Calculated properties

* β-Si3N4, Rh_Si, in the q = +1 charge state: DFT (r2SCAN) net atomic charge from Bader analysis for one N atom 1.8 Å from the center of the defect -1.61 e, average Bader charge of 3 N atoms 1.9 Å from the defect center -1.78 e, net atomic charge from Bader analysis for one N atom 2.7 Å from the center of the defect -2.25 e, net atomic charge from Bader analysis for one Si atom 2.9 Å from the center of the defect 3.08 e, average Bader charge of 2 Si atoms 3.0 Å from the defect center 3.09 e, average Bader charge of 3 Si atoms 3.1 Å from the defect center 3.09 e